Formula; Symmetry; System; Theory; Remark; Result
GaMg2SbN4; #31; Mg-site Au, 1 in 8; TPSSh; -; "calculated gap between filled and empty levels 0.885 eV; net spin moment of the cell 1 μB; largest spin moment on one atom 0.319 μB"
inverse perovskite rubidium auride oxide; -; -; rev-vdW-DF2; -; calculated gap between filled and empty levels 0.026 eV
SnAg2STe2; #8; -; DFT-PBEsol; doubtful: the k-points may have missed a band edge, or a crossing of bands; calculated gap between filled and empty levels 0.030 eV
tetragonal copper cadmium germanium selenide; -; -; DFT-HSE06; -; calculated gap between filled and empty levels 0.848 eV
Ga7P2As2Sb3; #8; Sb-site Se (site 1 of 3), 1 in 9; DFT-HSE06; -; calculated gap between filled and empty levels 0.000 eV
In4NAs3; #115; neutral native N interstitial, 32-atom cell; r2SCAN+rVV10; -; calculated gap between filled and empty levels 0.000 eV
CaLi2Ge; #225; Li-site Zn, 1 in 32; r2SCAN+SOC; -; calculated gap between filled and empty levels 0.000 eV
BeTi; Pm-3m; neutral Be vacancy, 64-atom cell; DFT-HSE06; -; calculated gap between filled and empty levels 0.000 eV
Sn2Zn2Cu4TeS5Se2; #1; far pair; DFT-PBEsol; -; calculated gap between filled and empty levels 0.070 eV
PtSn2Se6; #162; Se-site P, 1 in 18; B3LYP; -; "calculated gap between filled and empty levels 0.982 eV; net spin moment of the cell 1 μB; largest spin moment on one atom 0.271 μB"
α-arsenic triselenide; -; Se-site I (site 2 of 3), 1 in 24; HSE06+SOC; -; "calculated gap between filled and empty levels 1.002 eV; net spin moment of the cell 0.993 μB; largest spin moment on one atom 0.335 μB; largest orbital moment on one atom, in size 0.005 μB"
Al5As3Se3; #6; neutral native As interstitial, 33-atom cell; DD-r2SCANH; -; "calculated gap between filled and empty levels 1.033 eV; net spin moment of the cell 1 μB; largest spin moment on one atom 0.301 μB"
Ga2InAs3; #25; Ga-site Pb (site 2 of 3), 1 in 8; DFT-PBEsol; -; calculated gap between filled and empty levels 0.000 eV
Al2SrAs2; #166; -; WC; -; calculated gap between filled and empty levels 0.061 eV
zinc diphosphide; #33; P-site Sn (site 1 of 2), 1 in 16; GAM; -; calculated gap between filled and empty levels 0.000 eV
WSTe; #187; -; HSE06+D3(BJ); -; calculated gap between filled and empty levels 0.191 eV
InGa2TeSe2; P3m1; -; optB88-vdW; -; calculated gap between filled and empty levels 0.138 eV
AlGaInSb3; #3; Ga-site Ge, 1 in 4; r2SCAN+D3(BJ)-ATM+SOC; -; calculated gap between filled and empty levels 0.000 eV
L12 SnPd3; #221; Sn-site Mn, 1 in 8; DFT-r2SCAN; doubtful: the moment doesn't fit the electron count, so bands are partly filled on this k-mesh; calculated gap between filled and empty levels 0.000 eV
SnGe5; #8; -; MS0; -; calculated gap between filled and empty levels 0.000 eV
RbScHgF6; P312; O substituting for F, 5.56% O; r2SCAN+rVV10; -; calculated gap between filled and empty levels 1.627 eV
ZrBr2Cl; #38; neutral vacancy on the Br sublattice (site 2 of 3), 32-atom cell; WC; -; calculated gap between filled and empty levels 0.000 eV
H4CuBO4Cl; P4/n; Al substituting for B, 1 in 4; B1WC; -; "calculated gap between filled and empty levels 2.751 eV; net spin moment of the cell 4 μB; largest spin moment on one atom 0.743 μB"
AlGaBa; #129; Ga-site Hg, 1 in 8; DFT-HSE06; -; calculated gap between filled and empty levels 0.000 eV
TiSi2-type Al2Ru; -; Al-site Na, 1 in 32; AM05; -; calculated gap between filled and empty levels 0.000 eV
InAlSb2; R3m; neutral In vacancy (site 2 of 2), 32-atom cell; DFT (LDA); -; calculated gap between filled and empty levels 0.000 eV
Ga3PAs2; #156; neutral P-on-Ga antisite (site 2 of 6), 36-atom cell; DFT (LDA); -; calculated gap between filled and empty levels 0.000 eV
Mo3WSe6Te2; #187; Te-site P, 1 in 6; HSE06+D3(BJ); -; calculated gap between filled and empty levels 0.000 eV
Ni3Mo; #223; neutral vacancy on the Ni sublattice, 32-atom cell; DFT-HSE06; -; calculated gap between filled and empty levels 0.000 eV
AlLiSi2O6; #21; neutral native Al interstitial, 40-atom cell; DD-r2SCANH; -; "calculated gap between filled and empty levels 3.775 eV; net spin moment of the cell 1 μB; largest spin moment on one atom 0.061 μB"
OsClBr3; #9; neutral vacancy on the Os sublattice, 30-atom cell; DFT-r2SCAN; -; calculated gap between filled and empty levels 0.103 eV
Ga2Ge2O7; P21/c; Cr substituting for Ge, 1 in 8; DFT-PBEsol; -; calculated gap between filled and empty levels 0.486 eV